According to PBE, RuFeTe2Se2 (space group P2/m) (+1% biaxial strain in the (100) plane) (remark: doubtful) has a lattice constant a of 5.097 Å, a lattice constant b of 3.884 Å, a lattice constant c of 6.202 Å, a density of 7.721 g/cm³, a mean distance to the nearest neighbour of 2.489 Å and a shortest distance from Fe to its first shell of neighbours of 2.442 Å.
At the PBEsol level, Y3Si6N11 (space group P4bm) shows a lattice constant a of 9.889 Å, a lattice constant c of 4.847 Å, a density of 4.128 g/cm³, a mean distance to the nearest neighbour of 1.813 Å, a shortest distance from Si to its first shell of neighbours of 1.678 Å and a longest distance from Si to its first shell of neighbours of 1.753 Å.